{"formula": "monoclinic Cd2Zn2Y2Mg", "sg": "C2/m", "xc": "r2SCAN+D3(BJ)-ATM", "V/N [Å³ per atom]": 21.7}
{"formula": "tetragonal Al4Ca", "sg": "I4/mmm", "case": "La_Ca defect, substituted fraction x = 1/9", "xc": "DFT-PBEsol", "N(E) within ~0.4 eV of E_F [states/eV per atom]": 0.383}